Calculated properties

* a free-standing (001) film of 6 cation layers cut from polar orthorhombic (Pca21) Hf0.5Zr0.5O2, polar axis c, Hf and Zr in alternate planes, with 2 × (O replaced by NH) on each face per 26 Å² cell, faces named by its polarization as cut: PBEsol on r2SCAN+rVV10 geometries (remark: not checked against measurements; the film left that phase as it relaxed, and what it became depends on the search; sensitive to the arrangement of H) vacuum level difference between the polar faces (positive minus negative) 0.00 eV
* substrate-free HfO2 film with a thickness of 8 cation layers, cut parallel to the (011) plane of the polar Pca21 crystal, polar axis along c, 1 HF adsorbed on each surface per 37 Å² cell: PBEsol on r2SCAN+rVV10 geometries (remark: not checked against measurements; it may have no barrier to the lower form; sensitive to the arrangement of H; only metastable) vacuum level difference between the polar faces (positive minus negative) -2.07 eV
* substrate-free ZrO2 film with a thickness of 3 cation layers, cut parallel to the (111) plane of the polar Pca21 crystal, polar axis along c, 4 H2O adsorbed on each surface per 46 Å² cell: LDA on r2SCAN+rVV10 geometries (remark: not checked against measurements; some molecules are loosely bound and turn easily; sensitive to the arrangement of H) vacuum level difference between the polar faces (positive minus negative) -0.43 eV